At the DFT-PBEsol level, the (001) surface of monoclinic ZrO2 (P21/c) (10.4 Å film) shows an E_vac − E_CBM of 3.53 eV. In the lab, ZrO2 (phase not stated) shows an electron affinity of 2.4 eV.

At the r²SCAN+D3(BJ)-ATM level, a neutral K vacancy (V_K) in orthorhombic Pd3K2Se4 (Fddd) (36-atom cell, from the pure elements) shows a defect formation energy of 3.02 eV.